Simulation summary

| Compound | Symmetry | Theory | Electron effective mass [m_e] |
|---|---|---|---|
| tetragonal tungsten bronze Ba3ZrTa4O15 | - | r2SCAN | 0.92 |
| MnZrO3 | R-3 | r2SCAN+U | 2.60 |
| RbBa2NpS5 | Immm | r2SCAN+rVV10 | 3.10 |
| Co1 Ir1 Li2 Sn2 Zr2 | P-4m2 | r2SCAN | 2.20 |
| K2 Pa1 S6 Sc2 | C2/m | r2SCAN+rVV10 | 1.50 |
| zinc antimonate (ZnSb2O6) | P-31m | r2SCAN | 0.26 |
| Li2 Na1 Np1 O4 | Cm | r2SCAN | 5.20 |
| I1 K5 O6 | C2/m | r2SCAN | 0.54 |
| CsRb2TlBr4 | P2/m | r2SCAN+rVV10 | 0.67 |
| CmAsO3 | P2_1/m | r2SCAN | 1.30 |
| Cs2NaCaBr5 | Cmc21 | r2SCAN+rVV10 | 0.44 |
| C12H7BrCl2O3S | P-1 | r2SCAN+rVV10 | 11.00 |
| Mg2TaVO6 | P21/m | r2SCAN+U | 2.20 |
| chalcopyrite zinc tin diphosphide | - | r2SCAN | 0.11 |
| Ag1 S1 Se2 Sr1 Y1 | Cmcm | r2SCAN | 0.67 |
| Fe4O3F5 | Cmcm | r2SCAN+U | 21.00 |
| Ir1 O6 Ru1 Sn1 | P4_2nm | r2SCAN | 3.80 |
| Na3 P1 Sb2 Sr3 | P-62m | r2SCAN+rVV10 | 0.37 |
| N3 Np1 Sr2 | Cmc2_1 | r2SCAN | 3.20 |
| sodium iron double tungstate (NaFeW2O8) | P2/c | r2SCAN+U | 48.00 |
| Cd3 I2 O12 Pb2 Se4 | P2/c | r2SCAN | 0.54 |
| ordered Cs0.5K0.5ClF | I4mm | r2SCAN | 2.90 |
| Cu1 La1 S3 Sr1 | Cmcm | r2SCAN | 0.75 |
| ordered Na0.5Li0.5CeBr4 | P2/m | r2SCAN+U | 27.00 |